GaAl5P6 (R3) was studied in DFT (PBEsol), where its calculated largest gap near E_F equals 1.719 eV and its calculated HOMO-LUMO gap equals 1.719 eV. Within HISS, rock salt NiO (remark: not the ground state) is found to have a calculated largest gap near E_F of 4.169 eV, a calculated HOMO-LUMO gap of 4.169 eV and a maximum site-projected spin moment of 1.782 Bohr magnetons. In experiments on it, the band gap is 3.7 eV (rock salt) and the ordered moment is 1.81 μB (single crystal, for Ni, spin moment gS, neutron diffraction).